Simulation summary

Formula & Symmetry & Functional & Bandwidth of hyperbolic dispersion [eV] & avg. Im ε$_{inter}$ for λ from 800 to 2500 nm \\
\hline
NiAuGa$_{4}$ & P4/mmm, no. 123 & r2SCAN meta-GGA & 0.00 & 34 \\